Crystal, Space group, Case, Functional, Remark, Result
amorphous HfO2 with 6.7×10¹⁴ OH/cm², -, "reaction Hf(NMe2)4 → HfC8H24N4(H)* (in which the surface's O-H bond parts, with what it took from the surface in brackets; Hf(NMe2)4 = tetrakis(dimethylamido)hafnium) at a full inhibitor layer of butanethiol (bound by BuSH + OH* → C4H9S* + H2O; 3.3 per nm²), less one molecule per cell,, 1.19 nm² cell, gas at 10 Pa", transition-state theory on ωB97M-V//r2SCAN+rVV10, "not checked against measurements; from a constrained structure, not a true saddle; one patch of a glass that a learned potential made; the product can fall back, so it assumes a further step that takes 1 s; with estimated vibrations", "log10 of the net turnover frequency in s⁻¹ at 150 °C, neglecting competing reactions 4.0; log10 of the net turnover frequency in s⁻¹ at 250 °C, neglecting competing reactions -0.1; log10 of the net turnover frequency in s⁻¹ at 350 °C, neglecting competing reactions -3.4"
Si–Si bond scission in Si(GeH3)2(OH)-SiH3 (SiGe cluster model) by aqueous F⁻, -, "3 further explicit waters, etchant at 1 mol/L, associative path", PBE0-D3(BJ)/SMD//B3LYP-D4, this method missed its lab check, "reactant-complex free energy at 25 °C, referenced to the free reactants 15.3 kJ mol⁻¹; relative Gibbs energy of TS1 (Si-F formation, 25 °C, separated reactants taken as zero) 47.3 kJ mol⁻¹; relative Gibbs energy of intermediate 1 (adduct, 25 °C, separated reactants = 0) 34.9 kJ mol⁻¹; Gibbs free energy ΔG at 25 °C of the second transition state, in which the Si–Si bond breaks, referenced to infinitely separated reactants 76.7 kJ mol⁻¹; Gibbs free energy of the second intermediate (bond cleaved, new group on the central atom) relative to the separated reactants at 25 °C 60.7 kJ mol⁻¹; ΔG(separated reactants → product complex) at 25 °C -35.6 kJ mol⁻¹"
glassy InGaZnO4, -, "O atom (bonded to 1 In, 2 Ga and 1 Zn; 2.36 Å from the defect) at interstitial H (charge +1; as a hydroxyl; nearest metals In at 2.3 Å, Ga at 2.4 Å, In at 2.5 Å, Ga at 2.6 Å and Ga at 2.9 Å)", r2SCAN, "such values missed their lab check; a learned potential made the glass; the sign means little, as η is near 1", C_Q(¹⁷O) -2.35 MHz; asymmetry parameter of the nuclear quadrupole interaction 0.96
Si-I, -, "complex formed by an interstitial F atom and substitutional Au (F_i–Au_Si), net spin 2 μB at charge 0 and 1 μB at charge -1", DD-r2SCAN, it has rearranged away from the named sites; the spin is unsure; such values missed their lab check, vertical emission energy for radiative electron capture at charge state 0 0.10 eV; vertical photoionization energy for electron emission from charge state -1 0.51 eV; vertical photoluminescence energy for hole capture at charge -1 0.64 eV; vertical photoionisation energy for hole release from charge state 0 1.05 eV
gaseous GaMe2(NH2), -, name: amidodimethylgallium, PBE0-D3(BJ)//ωB97X-D3(BJ), not checked against measurements; the ion is at best metastable, electron affinity (adiabatic) -0.26 eV; anion vertical detachment energy 0.46 eV
"thermal ALD of Ni2Si on Ni-terminated δ-Ni2Si(100) (axes b < a < c) from Ni(iPr-amd)2, then SiH2I2", -, "doses: 10 Pa for 2 s then 100 Pa for 10 s, with 5 s purges, iPr-amd: N,N'-diisopropylacetamidinate", a mean-field microkinetic model on rev-vdW-DF2 (worse than guessing on published processes), "this model missed its lab check; growth from the precursor alone may be false; the model has no sink for the precursor's carbon, so any that stays limits growth; some by-products' volatility is assumed; saturation is unsure, as dense layers rebuild the surface; by-products leave only because the model's crowding weakens their binding; self-limited growth, off the film's composition, with solid C favoured; the amount may depend on the film's assumed reach", net number of Ni atoms deposited per unit area per cycle at 200 °C 6.9 atoms/nm²; net number of Si atoms deposited per unit area per cycle at 200 °C 14 atoms/nm²
amorphous SiO2 with 4.1 OH per nm², -, "butyltrihydroxysilane adsorbed, 1.45 nm² cell", ωB97M-V//r2SCAN+rVV10, not checked against measurements; one patch of a glass that a learned potential made; the slab has a lower form, "adsorption energy of the intact molecule, negative when bound -1.37 eV"
an extra Ca atom in amorphous InGaZnO4, -, "charge +2, Fermi level at mid-gap, mean over cells' lowest sites", PBEsol on r2SCAN geometries, not checked against measurements; a learned potential made the glass, E_sol (ref. bulk Ca) -6.04 eV; solution energy relative to a free Ca atom -8.14 eV
F_O in amorphous In-Ga-Zn-O (In:Ga:Zn = 2:1:1), -, "mean over sites, Fermi level at the conduction band minimum, against ½F2 and ½O2", r2SCAN, a learned potential made the glass; not checked against measurements; some sites trap no further electrons, energy of formation for charge state +1 -1.08 eV
TiN, Fm-3m, "in shear on (110) along [1-10], other stresses relaxed", r2SCAN, this method missed its lab check; in r2SCAN an instability sets in before the peak, ideal shear strength (ISS) taken as the first peak in true stress 30.6 GPa; ratio of ideal shear strength to shear modulus 0.123
the aqueous cleavage of the Si-N bond of Si(NHSiH3)2F-NHSiH3 (a cluster model of silicon nitride) by acid hydrolysis with H3O⁺, -, "3 further explicit waters, etchant at 1 mol/L, associative path", B3LYP-D4/C-PCM, this method missed its lab check; ωB97M-V's Si-N barriers are far below those from measured etch rates, Gibbs free energy increase at 25 °C between the two points that define the ωB97M-V barrier 51.3 kJ mol⁻¹
zinc-blende BP, F-43m, "C on B's site, charge +1, no free-carrier scattering, 1e20 defects/cm³", PBEsol (partly with r2SCAN force constants) + T-matrix and Boltzmann transport, the same calculation in r2SCAN missed its lab check on dopants that give free carriers, κ_ph at 300 K for a 20 nm phonon-boundary scattering length 32.9 W/mK; κ_ph at 300 K for a 100 nm phonon-boundary scattering length 100 W/mK; κ_ph at 300 K for a 1000 nm phonon-boundary scattering length 262 W/mK
"Si0.5Ge0.5(100)-(2×1), with one H on each dimer atom", -, "etch step (*Si)2SiF2 + HF(g) → (*Si)SiF3 + *SiH (HF breaking the Si-Si back bond; once the site has reacted with 1 HF), at the Si that starts bonded to F at 1.60, F at 1.61, Si at 2.34 and Si at 2.35 Å, whose 2.35 Å bond breaks, 1.22 nm² cell", r2SCAN+rVV10, not checked against measurements; one random arrangement of the alloy, reactant adsorption energy (negative if bound) -0.32 eV; ΔE (separated reactants → product) -1.30 eV
the gas-phase reaction Ir(thd)(CO)2 + NH3 → Ir(NH2)(CO)2 + Hthd, -, "thd: 2,2,6,6-tetramethyl-3,5-heptanedionato", CCSD(T)//PBE0-D3(BJ), not checked against measurements, ΔH_rxn at 298 K 140.3 kJ mol⁻¹
w-AlN, -, "complex formed by an interstitial H atom and a C substitutional on N (H_i–C_N), charge -1, spin 1/2, about Cs symmetry, nucleus: Al with 4 N at 1.90 to 1.93 Å and 1 H at 2.10 Å, 2.1 Å from the atom with the most spin, mean of 2 alike", PBEsol on HSE06 geometries, this charge is never the stable one; the isotropic part lacks core polarization, isotropic component of the aluminum-27 hyperfine interaction -3.03 MHz; b(²⁷Al) = (A_∥ − A_iso)/2 3.55 MHz
V_O + 2 H near the a-SiO2/a-InGaZnO4 interface, -, 1.6 Å into the amorphous SiO2 from interface 1, r2SCAN, "one site in one model; the passivant doesn't stay bonded at the defect; binding against interstitial H probably comes from the glass's unlike sites, not an attraction; includes a wider rearrangement of the stack; its depth differs with its charge; not checked against measurements", "binding energy of 2 H atoms relative to separate interstitials 4.1 Å into amorphous SiO2 (positive if bound), Fermi level in the middle of the amorphous InGaZnO4 band gap 1.26 eV"
amorphous In-Ga-Zn oxide (In:Ga:Zn = 5:1:3), -, "O atom (bonded to 1 In, 1 Ga and 2 Zn; 3.16 Å from the defect) at interstitial H (charge -1; as a hydroxyl; nearest metals Zn at 2.7 Å, In at 2.8 Å, In at 2.8 Å, In at 2.8 Å and Zn at 2.9 Å)", HSE06 on r2SCAN geometries, "such values missed their lab check; a learned potential made the glass; it may ionize in a larger cell; metals trap two of the electrons, and in HSE06 such forms are almost never as stable as charge +1; includes a lasting rearrangement of the glass", C_Q(¹⁷O) 2.40 MHz
gaseous ZrCl4(CO), -, name: carbonyltetrachlorozirconium, PBE0-D3(BJ)//ωB97X-D3(BJ), not checked against measurements, vertical ionisation energy (VIE) 11.15 eV; AIE 10.39 eV; vertical electron affinity 1.35 eV; electron affinity (adiabatic) 2.15 eV; anion vertical detachment energy 2.87 eV
Ni3Si, Pm-3m, "one C atom captured by the Si monovacancy, C next to 4 Ni", r2SCAN, -, C Bader charge -0.66 e; C Bader volume 9.2 Å³
splitting of surface-bound Mo(C6H6)(NH3) into surface-bound Mo(C6H6)(NH2) and one hydrogen adatom on the (001) face of beta-Mo2N terminated by molybdenum and nitrogen, -, -, harmonic transition-state theory on r2SCAN+rVV10//rev-vdW-DF2, "the same calculation in rev-vdW-DF2 missed its lab check on barriers; close to its periodic image, so may depend on the cell's size", log10 of the forward rate constant in s⁻¹ at 200 °C 3.1; log10 of the forward rate constant in s⁻¹ at 300 °C 4.7; log10 of the forward rate constant in s⁻¹ at 400 °C 5.8
amorphous oxide with a metal composition of In:Ga:Zn = 5:1:6, -, "O atom (bonded to 2 In, 1 Ga and 1 Zn; 3.78 Å from the defect) at interstitial H (charge -1; as a hydroxyl; nearest metals Zn at 2.4 Å, Zn at 2.5 Å, In at 2.6 Å, In at 2.6 Å and In at 3.1 Å)", r2SCAN, "not checked against measurements; a learned potential made the glass; it may ionize in a larger cell; metals trap two of the electrons, and in HSE06 such forms are almost never as stable as charge +1; includes a lasting rearrangement of the glass; without the cell's charged background, about 0.2 eV higher per unit of positive charge; with the core hole its sign may differ", "ΔE_B(O 1s, initial state) with respect to the pristine-film O average 0.17 eV; O 1s binding energy shift without final-state effects, relative to the same atom in the absence of the defect 0.02 eV"
RuAl(110) with 4.0 Br per nm² on its terrace, -, "etch step *AlBr + *Br → AlBr2(g) (the Al is an adatom, and takes Br from the terrace), 1.00 nm² cell", r2SCAN+rVV10, not checked against measurements; other bonds change too; r2SCAN+rVV10's magnetism here may be an artefact; the open-shell product is less sure, reaction energy to the separated products 4.39 eV; desorption energy of the volatile product 4.28 eV; E_des of the product from its lowest-energy adsorbed state found 3.94 eV
CH3NH2* dissociation to CH2NH2* + H* at the (111) surface of molybdenum, -, -, optB88-vdW//rev-vdW-DF2, the same calculation in rev-vdW-DF2 missed its lab check, activation energy (E_a) relative to the adsorbed reactant state 0.82 eV; transition-state energy relative to the gas-phase reactant -0.46 eV
SiHN(C(CH3)(NCH3))(CH3) adsorbed at the (10-11) facet of Ru, -, -, rev-vdW-DF2, "some starts fell apart, so it may be short-lived", nearest surface Ru distance from adsorbate N 2.11 Å; nearest surface Ru distance from adsorbate C 2.12 Å; nearest surface Ru distance from adsorbate Si 2.47 Å; longest intra-adsorbate C-N bond length 1.48 Å; C-C bond length of the adsorbed species 1.51 Å; N–Si bond distance in the adsorbate 1.87 Å
second transition state in the aqueous cleavage of the Si-C bond of Si(OH)2F-CH3 (a cluster model of a low-k organosilicate) by HF, -, "3 further explicit waters, etchant at 1 mol/L, associative path; at this point: Si-C breaks and 2 H transfers", ωB97M-V/SMD//B3LYP-D4, -, Wiberg bond index of the Si–C bond to the leaving group 0.44; q_IAO(central Si) 1.92 e; IAO atomic charge on the departing C atom -0.89 e
"Ir(111), with a quarter layer of O in fcc hollows (2×2)", -, "Cl atom (bonded to W; Cl-W 2.26 Å; one of 2 alike) of intact adsorbed WCl5, coverage 0.98 per nm²", r2SCAN on r2SCAN+rVV10 geometries, a bond of the surface opens, "Q_Bader of Cl (ground state) -0.43 e; final-state Bader charge of Cl, including the core-hole charge 0.06 e; extra electrons in the adsorbate's Bader volumes with the core hole relative to the ground state (overestimate of charge transfer) 0.88"
gaseous PGMEA, -, name: 1-methoxy-2-propyl acetate, ωB97X-D3(BJ), -, stockholder (Hirshfeld) charge on the C atom that carries no H 0.20 e
"EtOH adsorbed on 4H-SiC(0001), with one OH on each top Si atom", -, "coverage 1.02 per nm², intact", r2SCAN+rVV10, an idealized termination, "shortest O-H···O hydrogen bond length, from surface H to acceptor O 1.61 Å; largest O-H bond length change, adsorbed minus free molecule 0.018 Å"
"SiMe3(NMe2) adsorbed on bare cubic TaN(100), distorted", -, "coverage 0.65 per nm², reacted: split into SiC3H9 (on N) and C2H6N (on Ta), 1 Si-N bond opened", vdW-DF2, "the same calculation in r2SCAN+rVV10 missed its lab check; the thin slab distorts; the surface is metastable, as it has a lower form; other products may be lower", "reactive chemisorption energy, gas-phase reference (negative = exothermic) -1.01 eV"
clean α-Al2O3(0001), -, "F atom (bonded to Al of the surface) of reacted CF2 (split into CF (on Al and O) and F (on Al)), coverage 0.73 per nm²", r2SCAN ΔSCF on r2SCAN+rVV10 geometries, not checked against measurements; other products may be lower, "F 1s core-level shift (CLS) from the line of F bound to C in gas-phase CF2 -5.82 eV; F 1s XPS shift due to initial-state effects, relative to C-bound F in CF2 vapor -4.72 eV; final-state contribution to the F 1s core-level shift relative to F bonded to C in gas-phase CF2 -1.10 eV"
the gas-phase dissociative electron attachment e⁻ + SiMe2(OMe)2 → SiMe(OMe)2 + CH3⁻, -, -, r2SCAN-D4//ωB97X-D3(BJ), not checked against measurements, thermochemical threshold E_th(0 K) 3.88 eV
amorphous oxide with a metal composition of In:Ga:Zn = 1:1:4, -, "Ga atom (bonded to 4 O; 2.74 Å from the defect) at an O vacancy holding one H (charge -1; as H on metal; the missing O was bonded to 1 Ga and 2 Zn; nearest metals Zn at 1.6 Å, Zn at 1.7 Å, Zn at 2.1 Å, Zn at 2.2 Å and Zn at 3.3 Å)", r2SCAN, "such values missed their lab check; a learned potential made the glass; it may ionize in a larger cell; metals trap two of the electrons, and in HSE06 such forms are almost never as stable as charge +1; includes a lasting rearrangement of the glass", C_Q (e²qQ/h) of ⁷¹Ga 8.8 MHz; asymmetry parameter of the nuclear quadrupole interaction 0.72